HSE03 run on TaNb2CN2 (space group P3m1, #156), neutral niobium-on-tantalum antisite (site 2 of 2), 48-atom cell finished: D(E) averaged from about 0.4 eV below to about 0.4 eV above E_F = 0.263 states/eV per atom
DFT-LDA run on palladium phosphide Pd2P (space group P31m, #157), zinc dopant on a palladium site (11-fold site), 1 in 18 finished: D(E) averaged from about 0.4 eV below to about 0.4 eV above E_F = 0.521 states/eV per atom
r2SCAN meta-GGA run on La3Ru intermetallic (space group Pnma, #62), copper dopant on a ruthenium site, 1 in 8 finished: D(E) averaged from about 0.4 eV below to about 0.4 eV above E_F = 1.100 states/eV per atom
r²SCAN+rVV10 run on RhNiCu2Al4 (space group C2), Fe substituting for Ni, 1 in 4 finished: D(E) averaged from about 0.4 eV below to about 0.4 eV above E_F = 0.312 states/eV per atom, spin polarization near the Fermi level = -1.15 %, net magnetic moment of the simulation cell (spin only) = 1.387 Bohr magnetons, largest atomic spin magnetic moment = 1.649 Bohr magnetons
r2SCAN meta-GGA run on NpP (space group Fm-3m) finished: D(E) averaged from about 0.4 eV below to about 0.4 eV above E_F = 1.132 states/eV per atom, spin polarization near the Fermi level = 69.70 %, largest atomic spin magnetic moment = 3.504 Bohr magnetons; vs measured: ordered moment 1.8 μB (NaCl type, for Np, smaller of two moments in 3+3- structure)
HSE06 hybrid DFT run on molybdenum mononitride (MoN) (space group P31c, #159), hafnium dopant on a molybdenum site (site 1 of 2), 1 in 24 (remark: doubtful: the cells may differ in a second way, such as a distortion that only some of them made, so their differences needn't come from the stated change) finished: D(E) averaged from about 0.4 eV below to about 0.4 eV above E_F = 0.286 states/eV per atom
r2SCAN meta-GGA run on tantalum chromium carbide Ta3CrC4 (space group P4/mmm, #123), iron dopant on a chromium site, 1 in 4 finished: D(E) averaged from about 0.4 eV below to about 0.4 eV above E_F = 0.356 states/eV per atom, spin polarization near the Fermi level = 5.83 %, net magnetic moment of the simulation cell (spin only) = 9.881 Bohr magnetons, largest atomic spin magnetic moment = 2.838 Bohr magnetons
DFT-LDA run on rhombohedral elemental antimony (space group R-3m, #166), substitutional cobalt atom, 1 in 32 finished: D(E) averaged from about 0.4 eV below to about 0.4 eV above E_F = 0.390 states/eV per atom